Calculated properties

| Crystal | Symmetry | Theory | Result | lab value |
|---|---|---|---|---|
| Ge2P2Se6 | Pc | HSE06+D3 | theoretical minimum direct energy gap 2.30 eV; theoretical band-gap energy (incl. SOC) 2.14 eV; mass density 4.65 g/cm3; ΔE vs. competing phases 31 meV/atom | Ge2P2Se6 (amorphous): density = 3.9 g/cm³ (glass) |
| HgZn3P8 | Pc | DFT-HSE06 | theoretical minimum direct energy gap 1.35 eV; theoretical band-gap energy (incl. SOC) 1.35 eV | - |